When a (131) slab of Ag4LaSi2 (space group Cmmm, #65) is calculated with r²SCAN, the E_surf is 0.99 J m⁻².
When a (10-12) slab of 4H-Mn2SrBaO6 is calculated with r²SCAN+U, the E_surf is 1.28 J m⁻².
When a (011) slab of In2Rh2Th (space group Cmc21, #36) is calculated with r²SCAN+rVV10, the E_surf is 1.45 J m⁻².
We ran r²SCAN+rVV10 on a (101) slab of CsBrF4 (space group Immm, #71) and found that its E_surf is 0.26 J m⁻².
We ran r²SCAN on a (10-14) slab of MoV3O6 (space group R3, #146) and found that its E_surf is 1.74 J m⁻².
When a (140) slab of Pt8Y2B (space group Amm2, #38) is calculated with r²SCAN, the E_surf is 1.57 J m⁻².
When a (105) slab of Cu2BaKTe4 (space group I4mm, #107) is calculated with r²SCAN+rVV10 (remark: perhaps lowered by a distortion), the E_surf is 0.44 J m⁻².
When the (0001) surface of Y2TeS2 (space group P-3m1) is calculated with r²SCAN+rVV10, the E_surf is 0.54 J m⁻².
When a (110) slab of Bi2NiTi4 (space group I4/mcm, #140) is calculated with r²SCAN+rVV10, the E_surf is 1.04 J m⁻².
We ran r²SCAN on a (010) slab of Sc2Si2O7 (space group P-1, #2) and found that its E_surf is 0.93 J m⁻².
When a (0001) slab of CrMn3Se6 (space group R-3, #148) is calculated with r²SCAN, the E_surf is 0.47 J m⁻².
We ran r²SCAN on a (211) slab of Nb4Sr3O12 (space group Im-3m, #229) and found that its E_surf is 1.37 J m⁻².
We ran r²SCAN+rVV10 on a (010) slab of perovskite RhTmO3 (remark: may be polar) and found that its E_surf is 2.48 J m⁻².
When a (100) slab of IrFe5 (space group Cmmm, #65) is calculated with r²SCAN, the E_surf is 2.54 J m⁻².
We ran r²SCAN on a (10-10) slab of GaCr3C2 (space group P63/mmc, #194) and found that its E_surf is 1.65 J m⁻².
We ran r²SCAN on a (10-10) slab of CuSm3GeS7 (space group P63, #173) and found that its E_surf is 0.69 J m⁻².
When a (131) slab of Cu4YSi2 (space group Cmmm, #65) is calculated with r²SCAN, the E_surf is 1.49 J m⁻².
We ran r²SCAN on the (100) surface of Pb4Hf3TiO12 (space group Pm) and found that its E_surf is 1.00 J m⁻².
We ran r²SCAN on a (111) slab of Ga2Na2GeS6 (space group Fdd2, #43) and found that its E_surf is 0.42 J m⁻².
When the (110) surface of NaErTi2O6 (space group Pmn21) is calculated with r²SCAN, the E_surf is 1.31 J m⁻².
When the (311) surface of Hf2CuSi2 (space group C2/m) is calculated with r²SCAN, the E_surf is 2.04 J m⁻².
We ran r²SCAN on a (211) slab of SnGa4Sb2Se (space group I-42m, #121) and found that its E_surf is 0.54 J m⁻².
When the (021) surface of KPbBP2O8 (space group Cc) is calculated with r²SCAN, the E_surf is 0.51 J m⁻².
We ran r²SCAN on a (110) slab of Al2Ta3C (space group P4132, #213) and found that its E_surf is 2.51 J m⁻².